DFT results

Ag₃Pt₂ (space group I4/mmm, No. 139)
functional: EAM (force field)
GH: 47.37 GPa
Hill-averaged Young's modulus: 128.5 GPa
second-order elastic constant C11: 273.5 GPa
second-order elastic constant C12: 103.3 GPa
second-order elastic constant C13: 125.3 GPa
second-order elastic constant C33: 150.3 GPa

GaCo₄Mn₃ (space group I4₁/amd, No. 141)
functional: MACE-MPA-0 (machine-learned potential)
GH: 99.12 GPa
Hill-averaged Young's modulus: 250.3 GPa
maximum phonon frequency at Γ (simulation cell): 285.6 1/cm
energy per atom referenced to the P4/mmm atomic arrangement: 2.359 meV/atom
ν_VRH: 0.263
longitudinal wave velocity of the polycrystalline aggregate: 6.127 km/s

ScNa₃Cl₆ (space group R3̄, No. 148), on the lattice of Na3LuCl6
functional: PBEsol
GH: 9.79 GPa
Hill-averaged Young's modulus: 24.94 GPa
second-order elastic constant C11: 28.50 GPa
second-order elastic constant C12: 11.53 GPa
second-order elastic constant C13: 12.60 GPa

NiAu₄ (space group I4/mmm, No. 139)
functional: PET-OMat-S (machine-learned potential)
GH: 21.40 GPa
Hill-averaged Young's modulus: 61.18 GPa
second-order elastic constant C11: 159.5 GPa
second-order elastic constant C12: 135.6 GPa
second-order elastic constant C13: 138.1 GPa
second-order elastic constant C33: 157.6 GPa

SnGeSi₄N₈ (space group I4̄, No. 82)
functional: PBEsol
GH: 108.1 GPa
Hill-averaged Young's modulus: 279.0 GPa
second-order elastic constant C11: 324.8 GPa
second-order elastic constant C12: 178.5 GPa
second-order elastic constant C13: 181.5 GPa

Al₆GaP₆Sb (space group R3m, No. 160)
functional: PET-OMAD-S (machine-learned potential)
GH: 37.46 GPa
Hill-averaged Young's modulus: 96.59 GPa
second-order elastic constant C11: 130.9 GPa
second-order elastic constant C12: 53.69 GPa
second-order elastic constant C13: 42.07 GPa
second-order elastic constant C33: 150.3 GPa

silver bifluoride (AgHF₂) (space group P6₃/mmc, No. 194)
functional: PBEsol
GH: 3.66 GPa
Hill-averaged Young's modulus: 10.69 GPa
second-order elastic constant C11: 46.63 GPa
second-order elastic constant C12: 40.68 GPa
second-order elastic constant C13: 46.49 GPa

GaAgSO (space group P1, No. 1), P1 order with 60% unlike pairs
functional: SevenNet-0 (machine-learned potential)
GH: 15.39 GPa
Hill-averaged Young's modulus: 42.13 GPa
maximum phonon frequency at Γ (simulation cell): 651.1 1/cm
ν_VRH: 0.369
longitudinal wave velocity of the polycrystalline aggregate: 3.739 km/s
transverse acoustic velocity vT in polycrystalline form: 1.705 km/s

Mn2AlGaN (space group P4/mmm)
functional: MACE-MPA-0 (machine-learned potential)
GH: 87.40 GPa
Hill-averaged Young's modulus: 217.3 GPa
second-order elastic constant C11: 220.3 GPa
second-order elastic constant C12: 60.94 GPa
second-order elastic constant C13: 97.01 GPa
second-order elastic constant C33: 373.3 GPa

Au₅Mn (space group Cmmm, No. 65)
functional: PET-OMat-S (machine-learned potential)
GH: 21.38 GPa
Hill-averaged Young's modulus: 60.77 GPa
ν_VRH: 0.421
longitudinal wave velocity of the polycrystalline aggregate: 3.088 km/s
transverse acoustic velocity vT in polycrystalline form: 1.140 km/s
Debye characteristic temperature from elastic data: 148.4 K

TlCuS₂ (space group P4̄m2, No. 115)
functional: r2SCAN
GH: 22.50 GPa
Hill-averaged Young's modulus: 60.41 GPa
second-order elastic constant C11: 104.8 GPa
second-order elastic constant C12: 34.29 GPa
second-order elastic constant C13: 54.35 GPa
second-order elastic constant C33: 80.35 GPa

Cd2Mg2SSe3 (space group P3m1)
functional: PET-OMAD-S (machine-learned potential)
GH: 13.61 GPa
Hill-averaged Young's modulus: 37.47 GPa
second-order elastic constant C11: 70.40 GPa
second-order elastic constant C12: 45.14 GPa
second-order elastic constant C13: 37.06 GPa
second-order elastic constant C33: 76.65 GPa